When barium iodide (Fm-3m, #225) is calculated with r²SCAN, the electrons' distance to the next band at their edge is 1.21 eV, the holes' least distance to the next band, among the states near their edge is 0.26 eV, the hole mass in the lightest direction is 0.77 mₑ, the hole mass in the heaviest direction is 0.77 mₑ, the distance from the holes' edge to the other spin's is 0.00 eV and the holes' distance to the next band at their edge is 0.42 eV.

We ran r²SCAN on La3AuIn2Se8 (I-42d, #122) and found that its bulk modulus is 46 GPa.

We ran r2SCAN+rVV10 on NaMoIO6 (P21212, #18) and found that its energy of formation is -1.47 eV/atom.

When the Y4ZrRuRhN (31-1) surface (C2, #5) is calculated with PBEsol, the surface energy is 1.44 J/m2.

When La5AuTe4 (I4/m, #87) is calculated with r²SCAN, the bulk modulus is 57 GPa.

When Zr3Al3C5 (P63/mmc) is calculated with r2SCAN+rVV10, the contrast of the reflectance between polarisations at 633 nm is 26 points.

We ran HSE06 on ZnSi36C36 (P-3m1) and found that its computed band gap is 0.52 eV.

When ZnAlAsSe (P3m1, #156) (temperature: 300, grain: 20) is calculated with HSE06, the lattice thermal conductivity along c at 300 K by the Boltzmann equation in HSE06 is 16.93 W/(m K).

We ran PBEsol, with independent particles on Zr10Al9C16 (P63/mmc, #194) (gap: HSE06, wavelength: 248, period: 100, width: 30, height: 150) and found that its film's refractive index n at 248 nm is 2.90 and its film's extinction coefficient k at 248 nm is 1.82.

We ran r²SCAN on CoNiSi4 (I41/amd) and found that its net moment is 0.00 μB/atom.

When Ta3Te4 (P63/m, #176) is calculated with rev-vdW-DF2, the density is 9.72 g/cm³, the energy above competing phases is 59 meV/atom and the states at Fermi level is 0.47 per eV per atom.

When ScGeSi (Cmcm, #63) is calculated with r²SCAN, the net moment is 0.00 μB/atom.